orthorhombic RhC₄N₂H₄Br₂ [Cmmm] | PBEsol+SOC | density of electronic states g(E) within roughly 0.4 eV on either side of the Fermi level 0.164 states/eV per atom | largest local spin magnetic moment μ_spin 0.585 μB | magnitude of the largest atomic orbital magnetic moment 0.028 μB
orthorhombic ReS₈WZr₂ [Pmm2], strained +4.5% in shear between [100] and [001] | vdW-DF3-opt2 | density of electronic states g(E) within roughly 0.4 eV on either side of the Fermi level 0.428 states/eV per atom | E(ε) − E(0) 5.170 meV atom⁻¹ | shear stress τ 1.911 GPa